First-principles data

When the (10-10) surface of TiPdSi [P-62m] (14.7 Å film) is calculated with PBEsol, the work function is 4.5 eV.

When the (100) surface of La2Sc2Bi2P [I4/mmm] (7.3 Å film) is calculated with HSE06 (remark: doubtful: it includes the strain energy of another functional's geometry), the E_surf is 0.8 J m-2.

We ran LDA on the (010) facet of Ga2AlAsSe3 [Cm, monoclinic] (7.7 Å slab) (remark: doubtful: the cells may differ in a second way, such as a distortion that only some of them made, so their differences needn't come from the stated change) and found that its E_vac − E_VBM is 5.9 eV.

We ran r²SCAN+SOC on Sc4GeN3 [P63/mmc] and found that its density of states within about 0.4 eV of the Fermi energy is 0.170 states/eV per atom.

We ran PBEsol on AgTaS3 [Cmcm] and found that its formation energy is -0.7 eV per atom.

We ran BEEF-vdW on Co2Ag5Al [P4mm] and found that its net magnetic moment μ is 0.2 μB per atom.

When ordered Ag2CdSiSe0.5S0.5Te3 [P1, triclinic] is calculated with PET-OMAD-S (machine-learned potential), the volume is 29 Å^3/atom.

When Cu2ZnSiSe4 [Pmn21] is calculated with HISS, the calculated widest DOS gap near the Fermi level EF is 2.252 eV and the calculated HOMO-LUMO gap is 2.252 eV. In the lab, Cu2ZnSiSe4 (Pmn21) shows a band gap of 2.2 eV (orthorhombic, wurtzite-derived).

When Vac_Se⁰ (next to 1 Mo and 2 Nb) in a sheet of NbMo2Se6 (27-atom host supercell) is calculated with r²SCAN+D3(BJ), the total spin magnetic moment of the cell is 1.013 μ_B and the maximum site-projected spin moment is 0.292 μ_B.

We ran r2SCAN on C_i⁰ in VPd6Sb [P4/mmm, tetragonal] (supercell size: 32 atoms, reference: pure elements) and found that its formation enthalpy is 2.2 eV.

When Sb_Mg (next to 3 Se and 1 Te) in Mg2Cd4Se3Te3 [Cm, monoclinic] (on 1 of 6 sublattice sites) is calculated with CAM-B3LYP (remark: doubtful), the calculated widest DOS gap near the Fermi level EF is 3.284 eV.

We ran AM05 on Cs_i⁰ in Cs3CdCl5 [I4/mcm, tetragonal] (36-atom host supercell) and found that its total spin magnetic moment of the cell is 1 μ_B and its maximum site-projected spin moment is 0.497 μ_B.

When Mg_Li⁰ (site 1 of 2) in Li2MgRuO4 [P2/m, monoclinic] (32-atom host supercell) is calculated with r2SCAN, the total spin magnetic moment of the cell is 7 μ_B and the maximum site-projected spin moment is 1.206 μ_B.

We ran r2SCAN on Cl_S in a sheet of TaSSe (on 1 of 12 sublattice sites) and found that its unit cell dimension a is 3.404 angstrom, its distance between the outermost atomic planes is 3.309 angstrom, its average of the 3 shortest interatomic distances from the doping site is 2.616 angstrom and its relative change in area per atom is -0.098 %.

We ran PBEsol on SrCa2Zn2Ga7 [R-3m] (remark: doubtful) and found that its mass per unit volume is 5.612 g/cc, its average nearest-neighbour interatomic distance is 2.779 angstrom and its c lattice constant is 25.73 angstrom.

When Sb_Ge (site 3 of 3) in La2Pt3AgGe4 [C222, orthorhombic] (on 1 of 12 sublattice sites) is calculated with SOGGA (remark: doubtful: it includes the strain energy of another functional's geometry), the energy of substitution is -0.1 eV.

When As_Se (site 6 of 6) in TiMo2Se6 [P3m1, trigonal] (on 1 of 24 sublattice sites) is calculated with GFN1-xTB (tight binding) (remark: doubtful: it relaxed to a cell whose proportions differ from the given one's by over 8%), the density of states within about 0.4 eV of the Fermi energy is 0.597 states/eV per atom.

When Ni_Pd in LaPd2F8 [C2/m, monoclinic] (on 1 of 6 sublattice sites) is calculated with HSE06 (remark: doubtful: the cells may be in different spin or electronic states, so their differences needn't come from the stated change), the density of states within about 0.4 eV of the Fermi energy is 0.014 states/eV per atom.

We ran r²SCAN+SOC on the (10-10) facet of BaPd2Au [R-3m, rhombohedral] (5.3 Å slab) and found that its E_surf is 1.0 J m-2.

When the (010) surface of AuSn3Sb [P21/c] (4.5 Å film) is calculated with PBEsol, the work function is 4.3 eV.

When Hf_Ca in CaLaAl2Si2 [P-3m1, trigonal] (on 1 of 4 sublattice sites) is calculated with PET-OMAD-S (machine-learned potential), the energy of substitution is 0.7 eV.

We ran mBEEF on Sc5InGaN7 [R3m, rhombohedral] (remark: doubtful: it includes the strain energy of another functional's geometry) and found that its formation energy is -1.5 eV per atom.

We ran r2SCAN on the (010) surface of InGaNAs [Cm] (7.4 Å film) and found that its E_vac − E_VBM is 4.7 eV.

We ran r2SCAN on Vac_O⁰ (3-fold site) in Cs4Sb2O5 [Cm, monoclinic] (supercell size: 44 atoms, reference: pure elements) and found that its formation enthalpy is 3.4 eV.